Calculated properties

Co1 Ru1 Sn2 in P2_1, no. 4, +1% biaxial strain in the (010) plane; PBE; maximum first-shell Ru–neighbour separation r_max: 3.208 Å; εzz (z normal to the (010) plane): -0.877 %
Ge3 Hf3 N8 in R3, no. 146; vdW-DF-C09; electron band mass: 0.27 m0